DFT results

densified non-crystalline SiO2, one H2O molecule | r2SCAN on r2SCAN+rVV10 geometries (remark: not checked against measurements; the glass is a bond-switching model; in some cells a lower path may be missing) | overall permeation barrier along the optimal minimum-energy path (MEP) through the glass, referenced to the isolated gas species (5-cell median): 0.90 eV | migration barrier from the lowest-energy site to the highest saddle point on the most favorable path through the glass, median across 5 simulation cells: 1.14 eV